Calculated properties

interstitial O near SiO₂ on the (0001)/(000-1) faces of 4H-SiC, model 3, 4H-SiC (0001) Si-face/SiO₂, interface 1, 4.6 Å into the 4H-SiC, charge 0 bonded to 1 C and 1 Si, charge -2 bonded to 3 Si by TASK (remark: one site in one model; shallow levels aren't counted) → favoured charge state with the Fermi energy at the 4H-SiC VBM 0.00 e, stable charge state at the CBM of 4H-SiC -2 e
amorphous SiO₂ surface with 4.1 OH groups per square nanometer, reaction (O)2Si(OEt)2* + H2O → (O)2Si(OH)(OEt)* + EtOH (co-reactant's ligand exchange; following O-H* + Si(OEt)4 → O-Si(OEt)3* + EtOH and then O-H* + O-Si(OEt)3* → (O)2Si(OEt)2* + EtOH; the grafted Si is bonded to two O of the surface), 1.45 nm² surface cell by transition-state theory on rev-vdW-DF2//r2SCAN+rVV10 (remark: r2SCAN+rVV10 missed its lab check on barriers; one patch of a glass that a learned potential made) → log10(k/s⁻¹) from the adsorbed state at 300 °C 1.4, log10(k/s⁻¹) from the adsorbed state at 400 °C 2.7
amorphous-phase Ga₂O₃, hydroxyl's O at interstitial H (charge -1; with two electrons trapped on metals) by HSE06 on r2SCAN geometries (remark: such values missed their lab check; a learned potential made the glass; some sites may ionize in a larger cell; most sites include a lasting rearrangement of the glass) → mean abs(C_Q) of ¹⁷O over 34 sites 6.39 MHz, smallest magnitude of C_Q = e²qQ/h for ¹⁷O among 34 sites 3.87 MHz, largest absolute ¹⁷O quadrupole coupling constant C_Q among 34 sites 8.07 MHz, ¹⁷O NQCC (C_Q) magnitude scatter (1σ, N = 34 sites) 1.14 MHz, mean magnitude of the nuclear quadrupole coupling constant C_Q of ¹⁷O over the 29 sites bonded to 2 Ga 6.51 MHz, mean magnitude of the nuclear quadrupole coupling constant C_Q of ¹⁷O over the 3 sites bonded to 3 Ga 4.93 MHz
4H-carborundum, P on the C site neighboring the C vacancy, h and k C sites, moment 1 μB for q = +2 and 0 μB for q = +1, metastable structure for q = +2 by r2SCAN meta-GGA (remark: such values missed their lab check) → 0 K emission peak width (FWHM) for capture of a CBM electron by the +2 charge state 0.38 eV
gaseous SiCl3(dmp), name: trichloro(3-dimethylaminopropyl)silane by binary-encounter-Bethe (BEB) theory on G0W0 levels//ωB97X-D3(BJ) (remark: not checked against measurements) → Maxwellian electron-impact ionization rate coefficient at T_e = 2 eV 6e-16 m³/s, Maxwellian electron-impact ionization rate coefficient at T_e = 3 eV 5.4e-15 m³/s, Maxwellian electron-impact ionization rate coefficient at T_e = 5 eV 3.8e-14 m³/s, Maxwellian electron-impact ionization rate coefficient at T_e = 10 eV 2.1e-13 m³/s
the aqueous cleavage of the Ti-N bond of Ti(OOH)(OH)2-NHTi(OH)3 (a cluster model of titanium nitride in peroxide) by HF, 3 further explicit waters, etchant at 1 mol/L, a path on which the metal first binds the new group by ωB97M-V/C-PCM//B3LYP-D4 (remark: this method missed its lab check; includes the metal's uptake of water; the metal may hold too few waters; forms with a further bridge, which can be much lower, were left out) → free energy of the pre-reaction complex with respect to the isolated reactants at 25 °C -20.7 kJ/mol, Gibbs free energy of the first transition state (Ti-F bond formation) relative to the separated reactants at 25 °C -11.0 kJ/mol, relative free energy of TS2 at 25 °C (Ti-N cleavage, separated reactants taken as zero) -30.8 kJ/mol, Gibbs free energy of the product complex relative to the separated reactants at 25 °C -129.4 kJ/mol
A-type lanthanum sesquioxide, vanadium on the La site, charge 0, spin 1, about C3v symmetry, nucleus: O with 1 V at 1.97 Å and 3 La at 2.36 Å, 1.97 Å from the atom with the most spin by HSE06 hybrid DFT → a_iso(¹⁷O) 0.78 MHz, ¹⁷O anisotropic HFCC A_aniso (A∥ = A_iso + 2A_aniso) 2.74 MHz, ¹⁷O quadrupole coupling constant -2.42 MHz, asymmetry parameter η 0.00, net unpaired spin inside the atomic Voronoi polyhedron 0.050 electrons, spin-up minus spin-down p occupation in the atom's PAW sphere 0.026 electrons
SiH₃CH₃ on Si-terminated PtSi(011) (cell axes b < a < c) pre-covered with 6.3 Cl/nm², 1.58 nm² surface supercell by optB88-vdW//rev-vdW-DF2 (remark: the same calculation in rev-vdW-DF2 missed its lab check on clean surfaces; the surface itself rearranges) → chemisorption or physisorption energy (negative if bound) -0.32 eV, change in E_ads with respect to the pristine surface (positive = less strongly bound) 0.06 eV
bare GaN(10-10), ordered monolayer of the carboxylic acid C7H6O2 (R-COOH → RCOO* + H*, R = phenyl, H* on a surface anion), 2.43 molecules per nm², 2 per cell by rev-vdW-DF2 (remark: this kind of calculation missed its lab check; such changes were mostly too negative) → work function shift ΔΦ on coating (vacuum-level step, excluding band bending) -1.33 eV
gas-phase dissociation BMe2(NHtBu) → BMe2 + NHtBu by CCSD(T)//ωB97X-D3(BJ) (remark: not checked against measurements) → bond dissociation energy (BDE) at 0 K 5.54 eV
amorphous indium gallium zinc oxide with an atomic ratio of In:Ga:Zn = 4:1:1, O atom (bonded to 3 In and 1 Ga; 3.97 Å from the defect) at an O vacancy (charge +2; the missing O was bonded to 4 In; nearest metals In at 2.0 Å, In at 2.3 Å, In at 2.5 Å, In at 2.6 Å and In at 3.1 Å) by LAK on r2SCAN geometries (remark: such values missed their lab check; a learned potential made the glass; includes a lasting rearrangement of the glass) → ¹⁷O C_Q 3.82 MHz
polar orthorhombic ZrO₂ (space group Pca2_1) with 3.12% of the cations replaced by Sc and 3.12% by V, zero stress, one Zr₃₀ScVO₆₄ SQS supercell, best unconstrained minimum-energy path found for switching 32 f.u. by HSE06 on r2SCAN+rVV10 geometries → computed energy band gap (at the transition state) 3.67 eV